1. Pt₂S₃Se, S-site Cl (site 3 of 3) in a sheet, sublattice concentration 1/18: r2SCAN+D3(BJ) (remark: doubtful) work function 5.00 eV
2. MoRh₂Zn intermetallic (P4/mmm), (110) surface, 5.9 Å thick film: LDA work function 4.98 eV
3. VRh₈ intermetallic (I4/mmm), (110) surface, 11.3 Å thick film: r2SCAN+SOC work function 4.83 eV
4. Ta5VMo4 (P4/mmm), (110) surface, 4.5 Å film: r2SCAN+SOC work function 4.52 eV
5. HfCuGe₂ (hafnium copper germanide) (P4/nmm), (101) surface, 10.4 Å thick film: r²SCAN work function 4.92 eV
6. VNi5, (110) film, about 9 Å thick ({311} on the underlying cubic axes): HSE06 work function 4.69 eV
7. CuNiO₂ (copper nickel oxide), slab cut parallel to the (100) plane, thickness t ≈ 7 Å (ordered-cell indices), Na substitution at the outermost Cu sites: PBEsol work function 4.62 eV
8. MnCoB₂ (manganese cobalt boride) (Pmc2₁), (010) surface, 7.9 Å thick film: PBEsol work function 4.56 eV
9. molybdenum diarsenide (MoAs₂) (C2/m), (010) surface, 6.6 Å thick film: PBEsol work function 4.63 eV
10. GdSi, (010) film, about 8 Å thick, with Zr for the outermost Gd: HSE06 work function 4.12 eV
11. YbAl₂Si₂ (ytterbium aluminum silicide) (P3̄m1), (112̄0) surface, 12.4 Å thick film: MS-PBEl work function 3.77 eV
12. ZrPd₅Ag₂ intermetallic (I4/mmm), (100) surface, 6.0 Å thick film: r²SCAN work function 4.53 eV
13. Cu5Ge (C2/m), (100) surface, 7.6 Å film: SG4 work function 4.11 eV
14. Pd3Sb2 (Ibam), (010) surface, 21.7 Å film: PBEsol work function 4.52 eV
15. Ca₄Au₂Ge (calcium gold germanide) (R3̄m), (101̄1) surface, 4.3 Å thick film: r2SCAN+rVV10 work function 2.57 eV
16. Zr₅Fe₄Co intermetallic (P4/mmm), (110) surface, 6.6 Å thick film: PBEsol work function 4.12 eV